Computed values

According to rev-vdW-DF2, the band of the Si-H stretch of SiH bonded to Ge and two Si (one mode per cell) at the reacting site before the step SiH2Cl2(g) → SiHCl2* + H* (at two bonded surface atoms (bare Ge and bare Ge)) on otherwise H-covered Si(110) (1.3 nm² cell) has a harmonic wavenumber of 2049 cm-1.